At the DFT (r2SCAN) level, cubic Gd2BaO4(111) (space group #227) (terminated by a half-occupied layer of Gd over Ba) shows a lowest empty surface level below the bottom of the conduction band of 2.48 eV and a direction-averaged surface stress (tensile positive) of 0.0 N/m.

At the r2SCAN+U level, the (100) surface of BaSm2CoO5 (space group Immm) (ending in BaSm2CoO5 over BaSm2CoO5) (remark: 4f levels left out) shows a lowest empty surface level below the bottom of the conduction band of 0.22 eV and a direction-averaged surface stress (tensile positive) of 1.3 N/m.

According to DFT (r2SCAN), the (110) surface of cubic BAs (space group F-43m) (ending in BAs over BAs) has a lowest empty surface level below the bottom of the conduction band of 0.90 eV and a direction-averaged surface stress (tensile positive) of 0.4 N/m.

According to DFT (r2SCAN), orthorhombic Cu2Y2O5(100) (space group #33) (terminated by a half-occupied layer of O over Cu, Y, a half-occupied layer of O and O) has a lowest empty surface level below the bottom of the conduction band of 0.55 eV and a direction-averaged surface stress (tensile positive) of 0.3 N/m.

At the DFT (r2SCAN) level, orthorhombic IrCuSiS4(101) (space group #74) (terminated by a half-occupied layer of Si over Cu) shows a lowest empty surface level below the bottom of the conduction band of 1.27 eV and a direction-averaged surface stress (tensile positive) of -0.3 N/m.

At the DFT (r2SCAN) level, the (001) surface of BaIr2Si9 (space group C2/c) (ending in Si over 2 Si) shows a lowest empty surface level below the bottom of the conduction band of 0.17 eV and a direction-averaged surface stress (tensile positive) of 0.0 N/m.

At the DFT (r2SCAN) level, tetragonal TaRhO4(110) (space group #109) (terminated by 2 O over RhTa) shows a lowest empty surface level below the bottom of the conduction band of 0.49 eV and a direction-averaged surface stress (tensile positive) of 0.1 N/m.

According to DFT (r2SCAN), the (102) surface of Al2AsP (space group I-42d) (ending in Al2AsP over Al2AsP) has a lowest empty surface level below the bottom of the conduction band of 0.43 eV and a direction-averaged surface stress (tensile positive) of 0.6 N/m.

According to DFT (r2SCAN), monoclinic PtSr8Si2O14(20-1) (space group #5) (terminated by O over SiO) has a lowest empty surface level below the bottom of the conduction band of 0.14 eV and a direction-averaged surface stress (tensile positive) of 0.8 N/m.

At the r2SCAN+U level, α-ferrous sulfate(112) (terminated by O over O) shows a lowest empty surface level below the bottom of the conduction band of 0.31 eV and a direction-averaged surface stress (tensile positive) of 0.8 N/m.

At the r2SCAN+U level, trigonal CoMgSrF6(10-10) (space group #163) (terminated by Co (out of MgCo) over a half-occupied layer of F, a half-occupied layer of F, Mg (out of MgCo) and Sr2F4) shows a lowest empty surface level below the bottom of the conduction band of 0.87 eV and a direction-averaged surface stress (tensile positive) of 0.0 N/m.

According to r2SCAN+rVV10, the (100) surface of Sr3SiO (space group Pnma) (ending in 2 Sr over Si) has a lowest empty surface level below the bottom of the conduction band of 0.37 eV and a direction-averaged surface stress (tensile positive) of 0.8 N/m.

According to DFT (r2SCAN), the (0001) surface of NaNbN2 (space group R-3m) (ending in half a plane of Na over N) (remark: The ionisation energy lies outside the usual range, so it may be wrong) has a lowest empty surface level below the bottom of the conduction band of 1.00 eV and a direction-averaged surface stress (tensile positive) of -1.9 N/m.

According to DFT (r2SCAN), orthorhombic AuAgBa4O6(110) (space group #63) (terminated by Ag over O and 2 Ba) has a lowest empty surface level below the bottom of the conduction band of 0.34 eV and a direction-averaged surface stress (tensile positive) of 1.0 N/m.

According to r2SCAN+rVV10, rhombohedral potassium hexachlorocadmate(01-12) (space group #167) (terminated by a half-occupied layer of K over Cl) has a lowest empty surface level below the bottom of the conduction band of 0.18 eV and a direction-averaged surface stress (tensile positive) of 0.2 N/m.

According to DFT (r2SCAN), orthorhombic lithium cuprate(103) (space group #71) (terminated by Li over O) has a lowest empty surface level below the bottom of the conduction band of 0.72 eV and a direction-averaged surface stress (tensile positive) of 2.0 N/m.

According to DFT (r2SCAN), rhombohedral scandium oxide(0001) (space group #167) (terminated by Sc over 3 O) has a lowest empty surface level below the bottom of the conduction band of 0.91 eV and a direction-averaged surface stress (tensile positive) of -1.7 N/m.

At the r2SCAN+U level, monoclinic FeMnSi2O6(001) (space group #15) (terminated by O over O and O) shows a lowest empty surface level below the bottom of the conduction band of 0.52 eV and a direction-averaged surface stress (tensile positive) of 3.4 N/m.

At the DFT (r2SCAN) level, the (11-20) surface of BaSeF6 (space group R-3m) (ending in 2 F over BaSeF2) shows a lowest empty surface level below the bottom of the conduction band of 0.19 eV and a direction-averaged surface stress (tensile positive) of -0.2 N/m.

At the DFT (r2SCAN) level, the (11-22) surface of Ba3Ga2ZrO8 (space group P-3m1) (ending in Ga over BaO) shows a lowest empty surface level below the bottom of the conduction band of 1.02 eV and a direction-averaged surface stress (tensile positive) of 0.3 N/m.

According to DFT (r2SCAN), monoclinic Tl4Si5O12(11-1) (space group #15) (terminated by Tl (out of TlSi) over O, O, 2 O, Si (out of TlSi) and Tl) has a lowest empty surface level below the bottom of the conduction band of 0.20 eV and a direction-averaged surface stress (tensile positive) of 0.0 N/m.

At the r2SCAN+rVV10 level, tetragonal MnKAs(001) (space group #129) (terminated by K over As) (remark: The ionisation energy lies outside the usual range, so it may be wrong) shows a lowest empty surface level below the bottom of the conduction band of 0.81 eV and a direction-averaged surface stress (tensile positive) of 0.5 N/m.

At the DFT (r2SCAN) level, the (11-20) surface of Be3N2 (space group P63/mmc) (ending in Be3N2 over Be3N2) shows a lowest empty surface level below the bottom of the conduction band of 0.29 eV and a direction-averaged surface stress (tensile positive) of 1.6 N/m.

At the DFT (r2SCAN) level, orthorhombic MgLaB3O7(010) (space group #67) (terminated by a half-occupied layer of LaO over BO) shows a lowest empty surface level below the bottom of the conduction band of 0.59 eV and a direction-averaged surface stress (tensile positive) of -1.5 N/m.

According to DFT (r2SCAN), the (11-22) surface of HoHSe (space group P-6m2) (ending in half a plane of HoHSe over HoHSe) (remark: 4f levels left out) has a lowest empty surface level below the bottom of the conduction band of 0.10 eV and a direction-averaged surface stress (tensile positive) of 0.6 N/m.

According to r2SCAN+rVV10, orthorhombic GaNaK2P2(010) (space group #72) (terminated by K over P) has a lowest empty surface level below the bottom of the conduction band of 0.46 eV and a direction-averaged surface stress (tensile positive) of 0.4 N/m.

At the DFT (r2SCAN) level, monoclinic WCa2O5(001) (space group #5) (terminated by O over Ca) shows a lowest empty surface level below the bottom of the conduction band of 0.19 eV and a direction-averaged surface stress (tensile positive) of 0.4 N/m.

At the r2SCAN+rVV10 level, monoclinic BiZnSr2N(100) (space group #11) (terminated by N over 2 Sr) shows a lowest empty surface level below the bottom of the conduction band of 0.12 eV and a direction-averaged surface stress (tensile positive) of 1.0 N/m.

At the DFT (r2SCAN) level, triclinic Lu2CuS2O14Te2(010) (space group #2) (terminated by O over 2 O) shows a lowest empty surface level below the bottom of the conduction band of 0.14 eV and a direction-averaged surface stress (tensile positive) of 0.7 N/m.

According to DFT (r2SCAN), triclinic copper(II) hexafluorozirconate(111) (space group #2) (terminated by F over 2 F) has a lowest empty surface level below the bottom of the conduction band of 0.79 eV and a direction-averaged surface stress (tensile positive) of 0.8 N/m.

According to r2SCAN+U, the (011) surface of monoclinic FeNbO4 (space group P2/c) (ending in O over Fe) has a lowest empty surface level below the bottom of the conduction band of 0.28 eV and a direction-averaged surface stress (tensile positive) of 0.3 N/m.

At the DFT (r2SCAN) level, orthorhombic VCu3Te2Se2(110) (space group #35) (terminated by a half-occupied layer of Cu over Te) shows a lowest empty surface level below the bottom of the conduction band of 0.13 eV and a direction-averaged surface stress (tensile positive) of 0.2 N/m.